DFT results

| crystal | space group | method | Ag-site field-gradient asymmetry parameter | EFG tensor eigenvalue Vzz for Au [×10²¹ V/m²] | Au-site field-gradient asymmetry parameter | magnitude of the Au quadrupole coupling constant [MHz] | highest Au NQR frequency [MHz] |
|---|---|---|---|---|---|---|---|
| AgAu4Ga2 | C2/m | DFT-r2SCAN | 0.24 | -13.8 | 0.38 | 183 | 93.7 |